Simulation summary

Q: What does r2SCAN+rVV10 give for the reaction Mo(CO)5* + H2 → Mo(CO)5(H2) (which leaves the surface) on TiN(111), with a full layer of O in the places of the next N, and H on one O in three, carrying the product of Mo(CO)6 → Mo(CO)5* + CO (0.93 nm² cell) (remark: the precursor's own reaction is doubtful)?
A: The Bader partial charge on the reacting O atom in the transition-state structure is -1.25 e and the Bader partial charge on the reacting Mo atom in the transition-state structure is 1.39 e.

Q: What does RPBE//rev-vdW-DF2 give for the reaction Ru(EtCp)(dmpd)* → Ru(EtCp)* + dmpd* on Ru(0001) precovered with 5.0 O per nm² (1.59 nm² cell, dmpd: 2,4-dimethylpentadienyl) (remark: the barrier may be too high, as the path starts above the reactants' lowest state; the path may rise further; only an estimate, as no saddle converged; the reactant is unbound in this method, so this means little)?
A: The forward activation barrier from the adsorbed reactant is 2.82 eV.

Q: What does ωB97M-V//ωB97X-D3(BJ) give for the gas-phase dissociative electron attachment e⁻ + BMe2Cl → BMeCl + CH3⁻ (remark: not checked against measurements)?
A: The 0 K thermochemical threshold energy is 4.50 eV.

Q: What does r2SCAN+rVV10 give for a shorted capacitor of tetragonal (P4mm) KNbO3 (001) between Ni-ended NiAl(001) electrodes (17 cation planes thick, ending in KO, CsCl-type NiAl strained to fit the film, abrupt single-domain model) (remark: not checked against measurements)?
A: The lower principal value of the electrode's lattice-mismatch strain when fitted to the film (positive if stretched) is -1.7 % and the maximum principal strain of the electrode matched to the film (tensile positive) is -1.7 %.